DFT results

[PET-MAD-S 1.6 (machine-learned potential)] SrCd2Sb2 (space group P-3m1): ΔE_f = -0.65 eV atom⁻¹
[SevenNet-0 (machine-learned potential)] PtPdCo6Si8 (space group No. 146): ΔE_f = -0.55 eV atom⁻¹
[RPBE] Pt3RbCsS4 (space group No. 42) (remark: doubtful: it relaxed to a cell whose proportions differ from the given one's by over 8%): ΔE_f = -0.71 eV atom⁻¹
[LDA] AlInO3 (space group No. 12) (remark: doubtful: it includes the strain energy of another functional's geometry): ΔE_f = -2.60 eV atom⁻¹
[PBE] Si2AsP3O14 (space group No. 1) (remark: doubtful: it includes the strain energy of another functional's geometry): ΔE_f = -1.92 eV atom⁻¹
[LDA] Ru3W (space group No. 194) (remark: doubtful: it includes the strain energy of another functional's geometry): ΔE_f = -0.06 eV atom⁻¹
[PBEsol] trirutile-type lithium hexafluorotitanate: ΔE_f = -3.32 eV atom⁻¹
[PET-OMat-S (machine-learned potential)] Fe4Mn3 (space group No. 166): ΔE_f = 0.07 eV atom⁻¹
[PBEsol] Sn3SiGe3C (space group No. 156): ΔE_f = 0.53 eV atom⁻¹
[LDA] ordered Hf0.5Ti0.5Ge (space group No. 38) (remark: doubtful: it includes the strain energy of another functional's geometry): ΔE_f = -0.52 eV atom⁻¹
[PBEsol] gadolinium aluminate (space group No. 12): ΔE_f = -3.31 eV atom⁻¹ [lab value: GdAlO3 (perovskite, Pnma): formation enthalpy = -1785 kJ/mol (298 K)]
[PBE] PbSrCs2F6 (space group No. 225): ΔE_f = -2.95 eV atom⁻¹
[r²SCAN+D3(BJ)-ATM] normal spinel magnesium orthostannate: ΔE_f = -2.52 eV atom⁻¹
[LDA] VNbC2 (space group P-6) (remark: doubtful: it includes the strain energy of another functional's geometry): ΔE_f = 0.02 eV atom⁻¹
[vdW-DF2] PbSn3Se2Te2 (space group No. 139) (remark: doubtful: it includes the strain energy of another functional's geometry): ΔE_f = -0.23 eV atom⁻¹
[LDA] PdTa2S6 (space group No. 12) (remark: doubtful: it includes the strain energy of another functional's geometry): ΔE_f = -1.00 eV atom⁻¹
[PBEsol] Mo2WCoSi8 (space group No. 71): ΔE_f = -0.42 eV atom⁻¹
[r2SCAN] ordered Si2.5Ge0.5C2 (space group No. 8): ΔE_f = -0.03 eV atom⁻¹
[PBEsol] TaPO5 (space group No. 129): ΔE_f = -2.66 eV atom⁻¹
[PW91] Al8Sb3As3Bi2 (space group Fmm2) (remark: doubtful: it includes the strain energy of another functional's geometry): ΔE_f = -0.24 eV atom⁻¹
[PBEsol] ordered MgS0.8Te0.2 (space group No. 166): ΔE_f = -1.31 eV atom⁻¹
[PBEsol] TiSiN2O (space group Cm) (remark: doubtful: it includes the strain energy of another functional's geometry): ΔE_f = -1.73 eV atom⁻¹
[MACE-MPA-0+D3(BJ) (machine-learned potential)] ordered SnS1.25Se0.75 (space group No. 6), free-standing 2D crystal, 1 layer thick: ΔE_f = -0.40 eV atom⁻¹
[vdW-DF-C09] ZrHf2S4Se2 (space group No. 12): ΔE_f = -1.70 eV atom⁻¹
[PBEsol] vacancy-ordered double perovskite rubidium hexabromostannate: ΔE_f = -1.37 eV atom⁻¹
[PBEsol] LaLi5Si4 (space group No. 83): ΔE_f = -0.17 eV atom⁻¹
[SevenNet-0+D3(BJ) (machine-learned potential)] NbTaY2O8 (space group No. 3): ΔE_f = -3.26 eV atom⁻¹
[PET-OMAD-S (machine-learned potential)] KAg3Se2 (space group C2/m): ΔE_f = -0.40 eV atom⁻¹
[SevenNet-0+D3(BJ) (machine-learned potential)] ZnHg2SeTe2 (space group No. 119): ΔE_f = -0.22 eV atom⁻¹
[PET-OMat-S (machine-learned potential)] Cu3Sn (space group P63/mmc): ΔE_f = -0.01 eV atom⁻¹ [lab value: Cu3Sn (ε): formation enthalpy = -30 kJ/mol]
[LDA] Pt3Se4Te2 (space group No. 156) (remark: doubtful: it includes the strain energy of another functional's geometry): ΔE_f = -0.40 eV atom⁻¹
[LAK] ordered Mg0.5Zn0.5Cl2 (space group No. 7) (remark: doubtful: it includes the strain energy of another functional's geometry): ΔE_f = -1.82 eV atom⁻¹